DFT results

BaLaMnO4 (space group I4mm) was studied in hybrid DFT (HSE06), where its calculated band-gap energy equals 0.0 eV.
Ba3Fe2RhO9 (space group P-3m1) was studied in hybrid DFT (HSE06), where its calculated band-gap energy equals 1.1 eV.
Tl3TmY2S6 (space group C2/m) was studied in hybrid DFT (HSE06) (remark: 4f levels left out), where its calculated band-gap energy equals 2.0 eV.
Within GW (G0W0@r2SCAN), SrPO3F (space group P21/c) is found to have a calculated band-gap energy of 9.2 eV.
Within hybrid DFT (HSE06), CuCoAlSe4 (space group P4122) is found to have a calculated band-gap energy of 0.0 eV.
Within hybrid DFT (HSE06), Pa2Pu3ZrN6 (space group C2/m) is found to have a calculated band-gap energy of 0.0 eV.
YBi15Ti12O48 (space group P1) was studied in DFT (r2SCAN), where its calculated band-gap energy equals 2.6 eV.
Within r2SCAN+rVV10, C13H15N3O2S (space group P-1) is found to have a calculated band-gap energy of 3.6 eV.